the transition state of the gas-phase oxidative addition PtCl2(CO) + H2S → PtH(SH)Cl2(CO) (singlet path) was studied in ωB97X-D3(BJ), where its length of the breaking S–H bond equals 2.16 Å, its Mayer bond order of the breaking S–H bond equals 0.24, its incipient Pt–S bond distance equals 2.26 Å, its Mayer bond order of the forming Pt-S bond equals 0.94, its incipient Pt–H bond distance equals 1.54 Å and its Mayer bond order of the forming Pt-H bond equals 0.78.